{"compound": "LiSr2RuO6", "space_group": "Fm-3m", "system": "neutral Ru vacancy, 40-atom cell, from the pure elements", "method": "GGA-PBEsol", "defect formation energy [eV]": 12.7}
{"compound": "K3B6O10Br", "space_group": "R3m", "system": "Sr(K), substituted fraction x = 1/6", "method": "HSE", "substitutional energy [eV]": 0.9}
{"compound": "InNbHfC", "space_group": "P-3m1", "system": "Nb(i)^0, calculated in a cell of 32 atoms", "method": "r²SCAN", "largest atomic shift in the host crystal [Å]": 1.841}
{"compound": "WNbTa2C4(11-20) slab", "space_group": "R3m", "system": "4.7 Å thick film", "method": "PET-OMAD-S (machine-learned potential)", "surface formation energy [J/m²]": 3.2}
{"compound": "ordered Sn0.5Ge0.5", "space_group": "P-1", "system": "In(Sn) (site 2 of 3), substituted fraction x = 1/12", "method": "r²SCAN+SOC", "remark": "doubtful: it includes the strain energy of another functional's geometry", "substitutional energy [eV]": 0.2}
{"compound": "IrNi", "space_group": "Pmmn", "method": "r²SCAN", "V/N [Å3/atom]": 13}
{"compound": "Sn2Ni3(10-11) slab", "space_group": "R-3m", "system": "17.6 Å thick film", "method": "HSE", "mean density of states in a window of roughly ±0.2 eV centred on E_F [states/eV per atom]": 0.449}
{"compound": "Mg2Sc3Hf", "space_group": "P4/mmm", "method": "r²SCAN-L", "mean density of states in a window of roughly ±0.4 eV centred on E_F [states/eV per atom]": 1.082}